DFT results

hexagonal WSiC₂ in P6₃mc, -3% strain applied along the [112̄0] axis by PBE → atomic volume 11.6 A^3/atom